Calculated properties

At the RPBE level, an ordered alloy with gallium at a site fraction x = 1/6 on the aluminum sublattice of aluminium nitride (P63mc) (wurtzite, charge-neutral Al5GaN6 supercell, space group P31m, (10-10)[-12-10] shear, other stress components relaxed) shows a Cauchy shear stress at 21% shear strain of 18.0 GPa, a Cauchy shear stress at 24.5% shear strain of 18.4 GPa and a Cauchy shear stress at 28% shear strain of 17.8 GPa.
According to RPBE, an ordered alloy with beryllium at a site fraction x = 1/16 on the silicon sublattice of elemental silicon (Fd-3m) (neutral Si15Be supercell, space group F-43m, (111)[11-2] shear, all other stress components relaxed) has a Cauchy shear stress at 36.8% shear strain of 7.07 GPa and a Cauchy shear stress at 38.5% shear strain of 6.87 GPa.